K2LiInF6 (Fm-3m) | the Bethe-Salpeter equation (on r2SCAN's bands) | BSE binding energy of the lowest singlet exciton: 2.169 eV | first bright exciton energy above S1: 434 meV | total oscillator strength density of the lowest-lying bright exciton: 6.05 per nm³ | oscillator strength f of the lowest-energy bright exciton, maximized over light polarization: 6.1 per nm³ | E(S1) − E(T1): 471.8 meV
CdK2SiS4 (I-42m) | the Bethe-Salpeter equation (on r2SCAN's bands) | BSE binding energy of the lowest singlet exciton: 0.789 eV | first bright exciton energy above S1: 0.000 meV | total oscillator strength density of the lowest-lying bright exciton: 0.57 per nm³ | oscillator strength f of the lowest-energy bright exciton, maximized over light polarization: 0.9 per nm³ | E(S1) − E(T1): 404.6 meV
Na3VO4 (Pmn21), gap: G0W0 | the Bethe-Salpeter equation (on r2SCAN's bands) | BSE binding energy of the lowest singlet exciton: 3.403 eV | first bright exciton energy above S1: 360 meV | total oscillator strength density of the lowest-lying bright exciton: 0.23 per nm³ | oscillator strength f of the lowest-energy bright exciton, maximized over light polarization: 0.7 per nm³ | E(S1) − E(T1): 340.5 meV
LiLuO2 (Pnma) | the Bethe-Salpeter equation (on r2SCAN's bands) | BSE binding energy of the lowest singlet exciton: 0.669 eV | energy difference ΔE between the first non-dark singlet state and the lowest singlet state: 37 meV | E(S1) − E(T1): 53.4 meV
MgSiF6 (magnesium hexafluorosilicate) (P312) | the Bethe-Salpeter equation (on r2SCAN's bands) | BSE binding energy of the lowest singlet exciton: 1.876 eV | first bright exciton energy above S1: 0.000 meV | energy difference ΔE between the first non-dark singlet state and the lowest singlet state: 0.000 meV | total oscillator strength density of the lowest-lying bright exciton: 0.13 per nm³ | oscillator strength f of the lowest-energy bright exciton, maximized over light polarization: 0.2 per nm³ | E(S1) − E(T1): 336.6 meV
CsHSO4 (cesium hydrogen sulfate) (P21), gap: HSE06 | the Bethe-Salpeter equation (on r2SCAN's bands) | BSE binding energy of the lowest singlet exciton: 1.480 eV | E(S1) − E(T1): 336.2 meV
Ca2H(BH4)3 (P1), gap: HSE06 | the Bethe-Salpeter equation (on r2SCAN's bands) | BSE binding energy of the lowest singlet exciton: 1.882 eV | first bright exciton energy above S1: 0.000 meV | energy difference ΔE between the first non-dark singlet state and the lowest singlet state: 0.000 meV | total oscillator strength density of the lowest-lying bright exciton: 0.54 per nm³ | oscillator strength f of the lowest-energy bright exciton, maximized over light polarization: 1.6 per nm³ | E(S1) − E(T1): 523.9 meV
Cs2RbCl3 (P-3m1) | the Bethe-Salpeter equation (on r2SCAN's bands) | BSE binding energy of the lowest singlet exciton: 0.834 eV | first bright exciton energy above S1: 0.000 meV | energy difference ΔE between the first non-dark singlet state and the lowest singlet state: 0.000 meV | total oscillator strength density of the lowest-lying bright exciton: 4.80 per nm³ | oscillator strength f of the lowest-energy bright exciton, maximized over light polarization: 14.4 per nm³ | E(S1) − E(T1): 176.5 meV
ideal β-cristobalite beryllium fluoride | the Bethe-Salpeter equation (on r2SCAN's bands) | BSE binding energy of the lowest singlet exciton: 2.504 eV | first bright exciton energy above S1: 904 meV
LiBPO4F (Cc), gap: HSE06 | the Bethe-Salpeter equation (on r2SCAN's bands) | BSE binding energy of the lowest singlet exciton: 1.581 eV | first bright exciton energy above S1: 123 meV | total oscillator strength density of the lowest-lying bright exciton: 0.36 per nm³ | oscillator strength f of the lowest-energy bright exciton, maximized over light polarization: 1.1 per nm³ | E(S1) − E(T1): 346.7 meV
Sr3TeS2 (P-3m1), gap: G0W0 | the Bethe-Salpeter equation (on r2SCAN's bands) | BSE binding energy of the lowest singlet exciton: 0.283 eV
Li5GaO4 (Pmmn), gap: HSE06 | the Bethe-Salpeter equation (on r2SCAN's bands) | BSE binding energy of the lowest singlet exciton: 0.812 eV | first bright exciton energy above S1: 0.000 meV | total oscillator strength density of the lowest-lying bright exciton: 2.08 per nm³ | E(S1) − E(T1): 301.7 meV